Computed values

Within harmonic transition-state theory on optB88-vdW//rev-vdW-DF2, the elementary step *Al(CH3)3F + *MoF5 → *Al(CH3)2F + *Mo(CH3)F5 on the Mo(111) surface (remark: the same calculation in rev-vdW-DF2 missed its lab check on barriers; only an estimate, as no saddle converged; further bonds break past the saddle) is found to have a log10 k_fwd (s⁻¹ per site, unit coverages) at 200 °C of -4.4, a log10 k_fwd (s⁻¹ per site, unit coverages) at 300 °C of -1.2, a log10 k_fwd (s⁻¹ per site, unit coverages) at 400 °C of 1.0 and a log10 of the reverse rate constant in s⁻¹ at 300 °C, per site at unit coverages of -5.5.

Within harmonic transition-state theory on RPBE//rev-vdW-DF2, the reaction CH3CH2I* → CH2CH2I* + H* on Rh(111) precovered with 9.9 F per nm² (1.01 nm² cell) (remark: the barrier may be too high, as the path starts above the reactants' lowest state) is found to have a log10 of the forward rate constant in s⁻¹ at 200 °C of -3.5, a log10 of the forward rate constant in s⁻¹ at 300 °C of -0.8, a log10 of the forward rate constant in s⁻¹ at 400 °C of 1.0 and a log10 of the reverse rate constant in s⁻¹ at 300 °C, per site at unit coverages of 8.0.

Within harmonic transition-state theory on RPBE//rev-vdW-DF2, HCHO* dissociation to CH2* and O* on the Ir(111) surface at a Cp precoverage of 1.9 nm⁻² (1.61 nm² cell) (remark: the layer has a lower arrangement that the search missed) is found to have a log10 of the forward rate constant in s⁻¹ at 200 °C of 3.3, a log10 of the forward rate constant in s⁻¹ at 300 °C of 5.0 and a log10 of the forward rate constant in s⁻¹ at 400 °C of 6.3.